Simulation summary

- AlB2-type ZrB₂, sheared by +6.75% between the [11-20] and [1-100] axes: HSE06 hybrid DFT lowest optical phonon at the zone centre (negative if imaginary) 439.2 cm⁻¹
- Ag2 Cu1 Sb1 Te4 in I-42m, No. 121: HSE06 hybrid DFT lowest optical phonon at the zone centre (negative if imaginary) 35.18 cm⁻¹
- cooperite (PtS), -2.4% (110) biaxial strain: r2SCAN meta-GGA lowest optical phonon at the zone centre (negative if imaginary) 108.4 cm⁻¹
- F6 Ga1 In1 Mn1 in P312, No. 149, -1.5% (0001) biaxial strain: DFT (PBEsol) lowest optical phonon at the zone centre (negative if imaginary) 54.90 cm⁻¹
- Lu1 O2 Rb1 in P6₃/mmc, No. 194: r2SCAN meta-GGA lowest optical phonon at the zone centre (negative if imaginary) 41.38 cm⁻¹, mean lattice thermal conductivity at 300 K 10.39 W/(m K), lattice thermal conductivity across the c axis at 300 K 12.90 W/(m K), lattice thermal conductivity along the c axis at 300 K 5.368 W/(m K), mean lattice thermal conductivity at 300 K with a single isotope of each element 10.52 W/(m K)
- CsCl-type LiPd, +3% (111) biaxial strain: HSE06 hybrid DFT lowest optical phonon at the zone centre (negative if imaginary) 320.6 cm⁻¹
- F6 K1 Ta1 in R-3m, No. 166: r2SCAN meta-GGA (remark: doubtful: two programs disagree under PBEsol) lowest optical phonon at the zone centre (negative if imaginary) -47.10 cm⁻¹
- I6 Rh1 Tl1 Zn1 in P312, No. 149: r2SCAN meta-GGA lowest optical phonon at the zone centre (negative if imaginary) 24.26 cm⁻¹